Relaxed structures from a DFT study of Al on Ga's site next to Ca on Ga's site in Ga2O3 (C2/m); on the Ga site with 6 O at a mean 2.00 Å and the Ga site with 6 O at a mean 2.00 Å

They can include metastable forms, forms that only their symmetry keeps from distorting, and reference structures, such as a clean host or a free molecule. Many lattices were held, and may come from another functional. Learned potentials proposed many of the starting structures, and made any amorphous part.

A supercell with the defect (1 Al, 1 Ca, 66 Ga and 102 O atoms, net moment 1 μB), relaxed in HSE06:
170
Lattice="-3.3507 -4.5598 -11.2842 -1.3888 -12.1593 5.641 -10.8679 6.0797 -5.6454" pbc="T T T"
Ga -13.513 1.518 -15.267
O -13.062 -4.561 -13.5
O -13.042 -1.527 -13.497
O -13.063 1.521 -13.494
Ga -10.169 -3.044 -12.95
Ga -10.179 -0.008 -12.948
O -9.179 -1.524 -12.671
O -9.181 -4.56 -12.61
Ga -13.408 -6.073 -12.335
Ga -13.393 -3.045 -12.34
Ga -13.393 -0.005 -12.341
O -11.505 -3.056 -11.654
O -11.522 0.006 -11.657
O -11.504 -6.072 -11.647
O -5.382 -4.562 -11.631
O -7.428 -6.077 -10.959
O -13.588 -7.613 -10.932
O -13.568 -4.568 -10.932
O -7.433 -3.042 -10.941
O -13.57 -1.519 -10.939
Ga -11.72 -7.626 -10.261
Ga -11.692 -1.502 -10.256
Ga -11.678 -10.643 -10.237
Ga -5.541 -6.074 -10.231
Ga -11.692 -4.557 -10.229
Ga -5.56 -3.045 -10.217
Ga -11.688 1.529 -10.239
O -9.808 -7.646 -9.961
O -9.794 -1.488 -9.967
O -3.641 -6.08 -9.9
O -9.78 1.528 -9.913
Ga -8.845 -6.123 -9.828
O -9.753 -4.552 -9.817
Ga -8.774 -9.126 -9.572
Ga -8.771 -2.977 -9.649
Ga -8.791 0.01 -9.612
O -12.021 -12.161 -9.081
O -12.022 -9.127 -9.07
O -5.927 -7.579 -9.066
O -12.051 -6.117 -9.117
O -12.073 -3.013 -9.124
O -5.849 -1.511 -9.09
O -12.04 0.014 -9.084
O -12.037 3.045 -9.079
O -5.924 -4.579 -9.04
O -8.366 -6.464 -7.996
O -8.199 -2.789 -7.96
O -8.314 -12.174 -7.845
O -8.381 -9.138 -7.782
O -8.337 0.064 -7.845
Ga -5.437 -13.678 -7.301
Ga -5.439 -10.641 -7.299
Ga -11.531 -9.115 -7.305
Ga -5.425 -7.614 -7.298
Ga -11.654 -6.115 -7.33
Ga -5.373 -4.556 -7.271
Ga -11.665 -3.007 -7.338
Ga -5.449 -1.514 -7.306
Ga -11.578 0.011 -7.308
Ga -11.575 3.048 -7.305
O -10.808 -4.561 -7.096
O -4.452 -12.157 -7.014
O -10.58 -10.652 -7.002
O -4.439 -9.128 -7.02
O -10.509 -7.574 -7.031
O -4.422 -6.105 -7.025
O -4.424 -3.015 -7.026
O -10.609 -1.52 -7.035
O -10.593 1.533 -7.01
O -10.584 4.563 -7.008
Ga -8.656 -13.69 -6.69
Ga -8.67 -10.684 -6.674
Ca -8.698 -4.536 -6.742
Ga -2.519 -3.031 -6.694
Ga -8.67 -1.469 -6.692
Ga -8.677 1.548 -6.678
Al -8.677 -7.746 -6.552
O -6.815 -7.632 -6.062
O -6.773 -13.678 -6.007
O -6.774 -10.643 -5.994
O -12.887 -9.11 -6.018
O -12.933 -6.114 -5.988
O -6.752 -1.476 -5.992
O -6.772 1.541 -6
O -6.616 -4.586 -5.91
O -8.832 -12.164 -5.269
O -8.841 -9.129 -5.266
O -8.81 -6.314 -5.258
O -2.703 -4.551 -5.285
O -2.709 -1.526 -5.278
O -8.839 0.046 -5.281
O -8.832 3.052 -5.277
O -8.805 -2.867 -5.208
Ga -6.928 -12.161 -4.596
Ga -6.918 -9.136 -4.579
Ga -13.084 -7.595 -4.589
Ga -6.928 -6.085 -4.596
Ga -6.936 -3.031 -4.59
Ga -6.933 0.007 -4.603
Ga -6.935 3.04 -4.595
O -5.035 -15.211 -4.267
O -5.017 -12.157 -4.272
O -5.008 -9.128 -4.278
O -11.179 -7.608 -4.273
O -11.111 -4.559 -4.302
O -11.183 -1.5 -4.261
O -5.019 0.012 -4.258
O -11.177 1.533 -4.259
O -5.011 -6.103 -4.248
O -5.025 -3.036 -4.237
Ga -4.052 -13.686 -3.978
Ga -4.024 -10.646 -3.972
Ga -10.187 -9.118 -3.965
Ga -4.017 -7.611 -3.968
Ga -10.153 -6.105 -3.996
Ga -4.047 -4.566 -3.987
Ga -10.165 -3.006 -3.977
Ga -4.045 -1.515 -3.984
Ga -10.179 0.01 -3.988
Ga -10.167 3.04 -3.979
O -7.275 -10.643 -3.433
O -7.228 -7.619 -3.436
O -7.316 -4.566 -3.43
O -7.247 -1.495 -3.429
O -7.273 1.521 -3.436
O -3.57 -13.671 -2.21
O -3.567 -10.64 -2.198
O -9.713 -9.099 -2.201
O -3.575 -7.606 -2.19
O -9.722 -6.082 -2.213
O -3.586 -4.566 -2.204
O -9.72 -3.03 -2.2
O -3.567 -1.515 -2.214
O -3.567 1.52 -2.213
Ga -6.829 -10.638 -1.657
Ga -6.815 -7.598 -1.656
Ga -6.831 -4.554 -1.664
Ga -6.824 -1.511 -1.67
O -5.837 -12.154 -1.375
O -5.834 -9.123 -1.366
O -5.84 -6.071 -1.362
O -11.967 -4.558 -1.376
O -5.836 -3.034 -1.369
Ga -10.06 -4.56 -1.065
Ga -3.917 -3.047 -1.073
Ga -3.906 0.008 -1.072
Ga -3.941 -12.16 -1.039
Ga -3.937 -9.122 -1.029
Ga -10.055 -7.588 -1.044
Ga -3.933 -6.08 -1.038
O -8.159 -7.593 -0.363
O -2.049 -6.063 -0.357
O -8.178 -4.567 -0.371
O -2.043 -3.033 -0.355
O -2.072 -9.09 -0.337
O -4.085 -10.639 0.364
O -4.106 -7.583 0.374
O -10.218 -6.082 0.361
O -4.103 -4.544 0.386
Ga -2.177 -10.634 1.044
Ga -2.217 -4.555 1.048
Ga -2.217 -7.59 1.058
O -6.414 -9.116 1.374
O -6.42 -6.075 1.393
Ga -5.42 -10.632 1.657
Ga -5.437 -7.596 1.67
O -2.536 -12.145 2.212
O -2.534 -9.123 2.209
O -2.57 -6.066 2.217
Ga -2.085 -12.155 3.985
